Crystal & Case & Method & Remark & Adsorption energy (negative if bound) [eV] & Change in adsorption energy from the clean surface (positive if weaker) [eV] \\
\hline
atomic I on CH$_{2}$CHCH$_{2}$-precovered Ir(111) (2.9 CH$_{2}$CHCH$_{2}$/nm²) & 1.03 nm² cell & RPBE//rev-vdW-DF2 & the same calculation in rev-vdW-DF2 missed its lab check on clean surfaces & -1.79 & 0.58 \\